GeAsSe in Pnna, interstitial Au; r2SCAN+rVV10; Q_Bader(Au), q = +1: -0.08 e; Q_Bader(Au), q = -1: 0.01 e